Calculated properties

## Al (Fm-3m), N-S pair (interstitial N and S off-centre on a vacant Al site), 108-site supercell, 4.54 Å apart, sharing no host neighbours, N beside 4 Al, S beside 3 Al
r2SCAN results
distance of the sulfur atom from its nominal lattice position: 0.66 Å